First-principles data

Within PET-OMat, Reuss's bound at 300 K, on a structure that the potential relaxed and DFT didn't, Th4Pa3Ru3 [P63mc, No. 186] is found to have a Reuss bulk modulus at 300 K by a learned potential of 69.3 GPa.